Simulation summary

Compound  Symmetry  Method  Result
Rb2KMnH6  Fm-3m  r2SCAN meta-GGA  electron occupation of the 1s subshell per hydrogen atom 1.4; occupied H 1s band center relative to the valence band maximum -3.89 eV
TiTaSi2Sb2  No. 99  r2SCAN meta-GGA  electron occupation of the 3d subshell per titanium atom 3.1; band center ε_3d − EF of occupied Ti states -1.76 eV; electron occupation of the 5d subshell per tantalum atom 4.3; band center ε_5d − EF of occupied Ta states -2.70 eV; electron occupation of the 3p subshell per silicon atom 2.8; band center ε_3p − EF of occupied Si states -3.91 eV
Ti10PtSb5  No. 97  r2SCAN meta-GGA  electron occupation of the 5p subshell per antimony atom 3.8; band center ε_5p − EF of occupied Sb states -3.93 eV
Co2Ni2Pt5  No. 12  r2SCAN meta-GGA  electron occupation of the 3d subshell per cobalt atom 7.6; band center ε_3d − EF of occupied Co states -2.81 eV; electron occupation of the 3d subshell per nickel atom 8.7; band center ε_3d − EF of occupied Ni states -2.09 eV; electron occupation of the 5d subshell per platinum atom 9.0; band center ε_5d − EF of occupied Pt states -3.74 eV
NdPdP  No. 194  r2SCAN meta-GGA  electron occupation of the 5d subshell per neodymium atom 2.0; band center ε_5d − EF of occupied Nd states -3.21 eV; electron occupation of the 4d subshell per palladium atom 9.3; band center ε_4d − EF of occupied Pd states -3.85 eV; electron occupation of the 3p subshell per phosphorus atom 3.9; band center ε_3p − EF of occupied P states -3.62 eV
PdInGa5  No. 123  r2SCAN meta-GGA  electron occupation of the 4s subshell per gallium atom 1.2; band center ε_4s − EF of occupied Ga states -5.59 eV; electron occupation of the 4p subshell per gallium atom 1.8; band center ε_4p − EF of occupied Ga states -3.90 eV
α-Co3Sn2  -  r2SCAN meta-GGA  electron occupation of the 3d subshell per cobalt atom 7.9; band center ε_3d − EF of occupied Co states -2.40 eV; electron occupation of the 5s subshell per tin atom 1.5; band center ε_5s − EF of occupied Sn states -8.10 eV; electron occupation of the 5p subshell per tin atom 2.9; band center ε_5p − EF of occupied Sn states -3.85 eV
AgZnF5  No. 2  r2SCAN meta-GGA  electron occupation of the 4d subshell per silver atom 8.9; occupied Ag 4d band center relative to the valence band maximum -3.42 eV; electron occupation of the 3d subshell per zinc atom 9.9; occupied Zn 3d band center relative to the valence band maximum -3.94 eV; electron occupation of the 2p subshell per fluorine atom 5.6; occupied F 2p band center relative to the valence band maximum -2.99 eV